First-principles data

PET-OMat-S (machine-learned potential) predicts that tetragonal Sc2ZnPb (space group P4/mmm) (ε_[100] = +4.5%, uniaxial) has a volume of 22 Å³ per atom. In the lab, CaWO4 (I41/a) shows a density of 6.06 g/cm³ (phosphor) and a = 5.242, c = 11.372 Å (scheelite, 298 K, X-ray diffraction). r²SCAN predicts that CaWO4 (space group I41/a) has a density of 6.089 g/cm³, a mean distance to the nearest neighbour of 1.906 Å, a lattice constant a of 5.258 Å, a lattice constant c of 11.36 Å and a mean distance from the Ca site to its 8 nearest neighbours of 2.457 Å.